First-principles data

r2SCAN predicts that Cu48GaSn15 (Fmm2) has an atomic volume of 14 A^3/atom.
r2SCAN gives Mn2Ru3Al4(10-13) surface (P-3m1) a work function φ of 4.7 eV.
PBEsol gives Hf4C3N (R-3m) a total magnetic moment per atom of 0.0 μ_B/atom.
a learned potential, on slabs that it relaxed and DFT didn't predicts that ScZr6N8 (Fm-3m) has an area-weighted surface energy of the Wulff shape (MLIP-relaxed slabs, no DFT relaxation) of 1.80 J/m^2, an area fraction of the dominant facet family in the Wulff shape (MLIP-relaxed slabs, no DFT relaxation) of 93.9 %, a Wulff shape flatness (MLIP-relaxed slabs, no DFT relaxation) of 1, an elongation of the equilibrium crystal shape from slabs relaxed with a machine-learned potential rather than DFT of 1 and a Wulff shape sphericity (MLIP-relaxed slabs, no DFT relaxation) of 0.82.
r2SCAN+rVV10 gives Y3TaN4(201) surface (Cmmm) a work function φ of 1.8 eV.
r2SCAN predicts that Y2Pt3In5(061) surface (Cmc21) has a surface formation energy of 1.1 J/m^2.
r2SCAN predicts that Ca2PbN (P63/mmc) (no spin) has an atomic volume of 23 A^3/atom.
r2SCAN predicts that MgAuGa (P-62m) has a mass density of 9.11 g/cc, an energy relative to competing phases of -34 meV/atom, a cohesive energy of 3.11 eV atom⁻¹ and a total DOS at the Fermi energy of 0.27 per eV per atom.
r2SCAN predicts that the (130) surface of Y3Cu2Ga9 (Immm) has a work function φ of 4.1 eV.
HSE06 gives Lu2SiO5 (C2/c) a static dielectric constant ε_0 of 9.
r2SCAN gives ScCuGa5 (P4/mmm) a total magnetic moment per atom of 0.0 μ_B/atom.
r2SCAN gives CaCuVO4(OH) (P212121) a spin-spiral energy gain over the lowest collinear state of 1.1 meV per magnetic atom, a twist rate of the spin spiral of 220 ° per nm, a spin-spiral period of 16 angstrom and an angular deviation δθ from collinearity for the nearest twisted spin pair in the magnetic spiral of 63 degrees.
r2SCAN predicts that NiPt8 (I4/mmm) has a total magnetic moment per atom of 0.3 μ_B/atom.
r2SCAN gives CoNiSi (Pnma) a mass density of 7.59 g/cc, an energy relative to competing phases of 6 meV/atom, a cohesive energy of 5.08 eV atom⁻¹ and a total DOS at the Fermi energy of 0.34 per eV per atom.
r2SCAN predicts that Ti3ReTc2(103) surface (P4/mmm) (slab: large) has a F adsorption energy (r2SCAN) of -2.282 eV.
r2SCAN gives the (111) surface of CaNb4O8 (Cm) a surface formation energy of 0.7 J/m^2.